Computed values

Within RPBE, tungsten substituting for Al at the Σ11 (113)[11̄0] symmetric tilt grain boundary in L1₂ Al₃Sc (0.9 solute atoms/nm²) (remark: not checked against measurements) is found to have a segregation energy at the most favorable site relative to the corresponding bulk Al₃Sc site, negative if segregating of -0.05 eV.